YPt2Tl in Pmma by r2SCAN → E_f -0.82 eV/atom